DFT results

ZnGaInO4 (P2/m, no. 10), defect pair of Zn-site Al and Zn-site Li (AlZn–LiZn), Ga and Zn ordered in rows, charge +1, spin 1/2, about C1 symmetry, nucleus: Ga with 5 O at 1.87 to 2.12 Å, 1.92 Å from the atom with the most spin by DD-PBE0 on HSE06 geometries (remark: the sign means little, as η is near 1) → ⁶⁹Ga quadrupole coupling constant 13.0 MHz